Computed values

r2SCAN+rVV10 run on Si0.5Ge0.5(100)-(2×1), with one Cl on each dimer atom, after adsorbing 13.1 O per nm², removal of one surface atom as SiCl(g), 1.23 nm² cell (remark: not checked against measurements; a rebuilt layer, which a real surface needn't reach; an upper bound; one random arrangement of the alloy) finished: removal energy of the most easily removed site found, with surface species providing any ligands = 6.51 eV
harmonic transition-state theory on RPBE//rev-vdW-DF2 run on loss of one H atom from adsorbed CH₃OH to the Ir(211) surface, leaving CH₃O* and H*, at a CO precoverage of 9.1 per nm², A = 1.09 nm² (remark: any barrier to entering the layer is left out) finished: log₁₀ of the reaction probability per gas-surface collision at 300 °C, without blocking by the layer = -15.6
PBEsol ΔSCF on r2SCAN geometries run on amorphous Al₂O₃ film with TiN(001) top and bottom electrodes and 5.2 × 10¹⁴ cm⁻² of extra oxygen, O atom (bonded to 1 Si at 1.71 Å and 2 Al at 2.00 Å; bonded to the added Si; 3.8 Å into the amorphous Al2O3 from the electrode's outer plane) at Si on Al's site (2.2 Å into the amorphous Al2O3 from the electrode's outer plane) in a stack (remark: atoms' shifts narrowly missed their lab check; one small model of the interface; the stack has a lower, rebuilt form; the oxide's binding energies are probably too high) finished: Fermi-level-referenced O 1s binding energy (calibrated with one measured line) = 530.76 eV
PBEsol run on α-cristobalite SiO2(101) with 4.9 single silanols per nm², band of the bend of OH bonded to Si (mixed with the Si-O stretch of OH bonded to Si; the lower in wavenumber of 2 such; 3 modes per cell) at the reacting site after the step Hf-O-H* + TiCl4 → Hf-O-TiCl3* + HCl (earlier: HfCl4 binds at O-H and loses Cl as HCl, then H2O replaces the grafted group's Cl with OH, releasing HCl (three times)), 1.6 nm² cell (remark: not checked against measurements; the product may have lower forms) finished: per-cell infrared absorption intensity for light polarized normal to the surface = 130 km/mol
HSE06 on r2SCAN geometries run on 1.4×10²¹ cm⁻³ Zn-doped InAlP₂ (P-4m2 host, Al-site dopant fraction 12.5%), long-range-ordered alloy, regularly spaced neutral dopants, constrained to the pristine r2SCAN cell, no SO coupling (remark: not checked against measurements) finished: Fermi level position below the valence band maximum of the undoped host at the same hole concentration with a jellium background = 0.317 eV
r2SCAN on HSE06 geometries run on monoclinic ZrO₂ (#14), nearest-neighbor F_O–Sr_Zr pair, charge 0, spin 1/2, on the O site with 3 Zr at a mean 2.09 Å, about C1 symmetry, nucleus: Zr with 7 O at 2.05 to 2.25 Å, 3.12 Å from the atom with the most spin (remark: this charge is never the stable one) finished: ⁹¹Zr quadrupole coupling constant CQ = -22.5 MHz, N↑ − N↓ in the atom's Voronoi cell = -0.004 electrons
r2SCAN ΔSCF on HSE06 geometries run on amorphous HfO2 on amorphous InGa3Zn2O8, O atom (bonded to 1 H at 0.97 Å and 2 Hf at 2.15 to 2.18 Å; bonded to the added H; 0.1 Å into the amorphous InGa3Zn2O8 from the interface) at an O vacancy with added 2 H (charge +4; 1.0 Å into the amorphous HfO2 from the interface) in a stack (remark: atoms' shifts narrowly missed their lab check; one small model of the interface; includes a wider rearrangement of the stack; the passivant doesn't stay bonded at the defect) finished: O 1s chemical shift from the average binding energy in the bulk-like region of the amorphous InGa₃Zn₂O₈ in the absence of the defect = 1.62 eV
r2SCAN+rVV10//rev-vdW-DF2 run on CH₃CH₂CH₂CH₂* on Al/Ru-terminated RuAl(110) (remark: the same calculation in rev-vdW-DF2 missed its lab check; the slab's lower magnetic state isn't used) finished: formation energy ΔEf with respect to gaseous CH₄ and H₂ = 1.92 eV
PBEsol (partly with r2SCAN force constants) + T-matrix and Boltzmann transport run on ZnInGaO₄ (#160), As_Ga, ordered approximant, net defect charge +2 e, 1×10²⁶ defects/m³, e-ph scattering omitted (remark: the same calculation in r2SCAN missed its lab check on dopants that give free carriers; the real, disordered material conducts heat much less well) finished: mean phonon-defect scattering rate τ⁻¹ at 1.5 THz from the mass perturbation VM alone = 0.0034 ns⁻¹
RPBE on rescaled r2SCAN geometries run on Re (#194) (remark: not checked against measurements) finished: area-normalised bulk conductance in the ballistic limit ([101̄0] direction, 300 K) = 1.10 ×10¹⁵ S/m²
HSE06 on r2SCAN geometries run on amorphous indium-gallium oxide (1:5 In:Ga), O atom (bonded to 3 Ga; 2.75 Å from the defect) at an O vacancy holding one H (charge +1; as H on metal; the missing O was bonded to 1 In and 2 Ga; nearest metals Ga at 2.0 Å, In at 2.1 Å, Ga at 3.0 Å, Ga at 3.1 Å and Ga at 3.6 Å) (remark: such values missed their lab check; a learned potential made the glass) finished: oxygen-17 quadrupolar coupling C_Q = 4.67 MHz
r2SCAN+rVV10 with HSE06 band edges run on orthorhombic Sb₂Se₃, Moᵢ (remark: a lower state may be missing; less sure for a partly filled d or f shell) finished: transition level ε(3+/2−) measured from the VBM = 1.00 eV, transition level ε(3+/2−) measured down from the CBM = 0.42 eV
r2SCAN+rVV10 run on polar orthorhombic (Pca21) ZrO₂ with Nd on 6.25% of the cation sites and compensating vacancies on 1.56% of the O sites, film orientation (111), 0% biaxial strain, Zr₃₀Nd₂O₆₃ simulation cell, one quasi-random structure finished: d_mean(Nd), bond length = 2.352 angstrom
HSE06 on r2SCAN geometries run on amorphous multicomponent oxide with In, Ga and Zn cations in a mole ratio of 4:1:1, O atom (bonded to 3 In; 3.08 Å from the defect) at an O vacancy with one H 3.7 Å away (charge -1; as H on metal; the missing O was bonded to 4 In; the metals nearest to the vacant site are Ga at 1.7 Å, In at 1.7 Å, In at 1.8 Å, In at 3.2 Å and Zn at 3.6 Å) (remark: such values missed their lab check; a learned potential made the glass; it may ionize in a larger cell; metals trap two of the electrons, and in HSE06 such forms are almost never as stable as charge +1) finished: oxygen-17 quadrupolar coupling C_Q = 4.42 MHz
DD-RSH-CAM run on rutile MgF₂ (#136), Wᵢ finished: distance between W and its nearest neighbor F in the +6 charge state = 1.80 angstrom, distance between W and its nearest neighbor F in the +5 charge state = 1.85 angstrom, distance between W and its nearest neighbor F in the +4 charge state = 1.93 angstrom, distance between W and its nearest neighbor F in the +3 charge state = 2.00 angstrom, distance between W and its nearest neighbor F in the +2 charge state = 2.06 angstrom, distance between W and its nearest neighbor F in the +1 charge state = 2.12 angstrom
r2SCAN run on reconstructed clean m-HfO₂(001) surface, subsequently with O exchanged for 2 F (11.4 per nm²), recoil ejection of HfF from the surface, outward-normal kick to the whole HfF group incl. shared ligands, 3 Hf-O, 3 Hf-F and 1 F-Hf bonds to the surface, Hf 1.41 Å below the highest atom, 1.06 nm² cell, 0 K (remark: not checked against measurements) finished: frozen-fragment dissociation energy for loss of neutral HfF = 22.86 eV
r2SCAN run on quartz-type GeO₂, Tiᵢ migration, path: the lowest for long-range travel along one line, charge +4 (remark: not checked against measurements) finished: diffusion barrier = 1.13 eV
binary-encounter-Bethe (BEB) theory on G0W0 levels//ωB97X-D3(BJ) run on gaseous SiH3(OAc), name: (acetato)silane (remark: not checked against measurements) finished: position of the maximum in the electron ionisation cross-section = 81 eV
RPBE//r2SCAN+rVV10 run on amorphous Si₃N₄ surface terminated with 4.3 NH₂ and 4.3 NH per nm², etch step (*N)3Si(OH) + H2O(g) → (*N)2Si(OH)2 + *NH (H2O breaking the Si-N back bond), cleavage of the 1.79 Å bond of the Si initially coordinated by O at 1.65 Å and N at 1.73, 1.78 and 1.79 Å, cell area 1.16 nm² (remark: not checked against measurements; its edge-sharing tetrahedra may be unusually reactive; one patch of a glass that a learned potential made; one site of one small amorphous model; the surface is metastable, as it has a lower form) finished: product energy minus the sum of the isolated reactant energies = -1.13 eV
HSE06 on r2SCAN geometries run on amorphous In-Ga-Zn oxide (In:Ga:Zn = 5:1:6), O atom (bonded to 1 In and 3 Zn; 3.43 Å from the defect) at an O vacancy holding one H (charge +1; as H on metal; the missing O was bonded to 1 In and 2 Zn; nearest metals Zn at 1.9 Å, Zn at 2.0 Å, In at 2.3 Å, Zn at 2.8 Å and Zn at 3.1 Å) (remark: such values missed their lab check; a learned potential made the glass; includes a lasting rearrangement of the glass) finished: oxygen-17 quadrupolar coupling C_Q = 2.21 MHz
r2SCAN run on O vacancy near the interface of SiO₂ on a Si₀.₅Ge₀.₅(001) layer strained to the Si lattice, 5.7 Å into the amorphous SiO2 from interface 1, total charge 0, reaction: Si-Si + a free H atom → Si• + H-Si, or a bridge of H (remark: one path at one site in one model; the start is hardly a minimum; only H's modes are counted; not checked against measurements) finished: ΔE_ZPE‡ (forward, H) = 0.002 eV, zero-point vibrational energy (ZPVE) correction to the forward barrier height, deuterium case = 0.002 eV, ΔZPE of the reverse barrier with hydrogen = -0.201 eV, zero-point energy correction to the reverse barrier for deuterium = -0.142 eV, change in reaction energy due to zero-point energy, for hydrogen = 0.203 eV, difference in zero-point energy between products and reactants, with deuterium = 0.144 eV
r2SCAN with semicore states run on amorphous multicomponent oxide with In, Ga and Zn cations in a mole ratio of 1:4:1, Ga atom (bonded to 4 O at 1.83 to 1.87 Å) (the higher in coupling of 2 such), non-defective cell, melt-quench realization 8 (remark: such values missed their lab check; a learned potential made the glass) finished: ⁷¹Ga quadrupole coupling constant (C_Q) = 17.9 MHz
r2SCAN run on a Si vacancy with added 2 H near the interface of Si4O5N2 on Si(001), 1.0 Å into the Si from interface 1 (remark: one site in one model; one charge is only metastable; the same calculation in HSE06 missed its lab check) finished: Fermi energy relative to the Si VBM at which charge states +2 and +1 are equally stable = -0.61 eV, Fermi energy relative to the Si VBM at which charge states -1 and -2 are equally stable = 1.19 eV
optB88-vdW//rev-vdW-DF2 run on the reaction ScCp2Cl* → Sc(cyclo[CCHCHCHCH])CpCl* + H* on Sc/Si-terminated ScSi(010) (axes c < a < b) (remark: this method puts whole depositions too far uphill) finished: reaction energy for separately adsorbed reactants and products = -0.59 eV
LC-ωPBE-D3(BJ)/SMD//B3LYP-D4 with no outer waters run on the aqueous equilibrium [Bi(NH2OH)(H2O)7]³⁺ + NH2OH ⇌ [Bi(NH2OH)2(H2O)6]³⁺ + H2O, ligand, in any protonation state: hydroxylamine (remark: the same calculation in ωB97M-V/SMD missed its lab check; the method's mean absolute error on like measurements is 10.4 log units) finished: binding constant expressed as log10 K at 25 °C = 3.4
r2SCAN+rVV10//rev-vdW-DF2 run on reaction Hf(N(CH3)2)3(Cp)* → Hf(N(CH3)2)3* + (Cp)* on Si-terminated HfSi(210) (axes b < c < a) (remark: the same calculation in rev-vdW-DF2 missed its lab check; DFT didn't follow the whole path) finished: energy barrier for the surface reaction from the adsorbed initial state = 0.48 eV, Ea,app (from the gas-phase reactant) = -1.32 eV
DD-PBE0 on HSE06 geometries run on cubic Y2O3 (Ia-3), Ge on Y's site next to a vacancy of O, charge -2, spin 1/2, on the Y site with 6 O at a mean 2.28 Å, about C1 symmetry, nucleus: Y with 5 O at 2.23 to 2.29 Å, 3.24 Å from the atom with the most spin (remark: the isotropic part lacks core polarization) finished: isotropic HFCC of ⁸⁹Y = -9.57 MHz, A_dip(⁸⁹Y) (A∥ = A_iso + 2A_dip) = -1.56 MHz
r2SCAN+rVV10//rev-vdW-DF2 run on acacH* → acac* + H* on Co/Si-terminated CoSi₂(110), Hacac: acetylacetone (enol), acac: acetylacetonate (remark: the same calculation in rev-vdW-DF2 missed its lab check) finished: energy barrier for the surface reaction from the adsorbed initial state = 0.58 eV, Ea,app (from the gas-phase reactant) = -1.32 eV
r2SCAN run on HfZrO₄ (#7), nearest-neighbor La_Zr–Ta_Hf pair, atomically ordered alloy, global-minimum geometry for each charge state q (remark: the supercell may bias an open shell's anisotropy; not checked against measurements) finished: biaxial strain coefficient of the formation energy ((001) plane, tensile strain positive) in charge state -1, Fermi energy at the valence-band maximum = -210 meV/%, slope of defect formation energy vs. tensile strain, uniaxial stress along [100], charge -1, Fermi level at the valence band edge = -23 meV/%
PBEsol on r2SCAN+rVV10 geometries run on a shorted capacitor of polar (Pca21) Hf0.5Zr0.5O2 (001) between W(110) electrodes, 8 cation planes thick, ordered alloy, bcc W strained to fit the film, abrupt single-domain model, polarization counted from cubic fluorite, with Nb in place of the metal of the electrode's first plane at its top interface, at the bottom electrode (remark: the same calculation in r2SCAN+rVV10 missed its lab check; includes any change in the interface's bonding) finished: change in electron barrier height on polarisation reversal (pointing away from the electrode minus towards it) = -0.54 eV
PBEsol ΔSCF on r2SCAN+rVV10 geometries run on bare α-Al2O3(1-102), O atom (bonded to H and C, and to Al of the surface; donating an H bond to O) of intact adsorbed MeOH, coverage 0.82 per nm² (remark: not checked against measurements) finished: O 1s core-electron binding energy shift (ΔCEBE) relative to O bonded to H and C in an isolated methanol molecule = -0.47 eV
optB86b-vdW on r2SCAN geometries run on Ti₂AlC (#194), lanthanum diffusing by the vacancy mechanism, substitutional on the Al site, paired with V_Al (remark: not checked against measurements; activation energies built on it missed their lab check) finished: migration energy in the (001) plane = 0.62 eV, peak energy of the highest impurity–vacancy exchange step, measured from the most strongly bound impurity–vacancy pair = 0.13 eV